| Compound | Method | Length of the W-C bond to the dissociating ligand before dissociation [Å] | Total Mayer-Wiberg bond order to the leaving ligand | k<sub>rel</sub> (relaxed force constant) of the bond undergoing dissociation [N/m] | q<sub>Bader</sub>(leaving ligand) in the reactant [e] | Unrelaxed electronic dissociation energy [kJ mol⁻¹] |
|---|---|---|---|---|---|---|
| gas-phase reaction WO2Et2 → WO2Et + Et | PBE0-D3(BJ) | 2.105 | 0.83 | 243 | -0.36 | 368 |
| the gas-phase reaction WEt5 → WEt4 + Et | PBE0-D3(BJ) | 2.153 | 0.85 | 209 | -0.32 | 275 |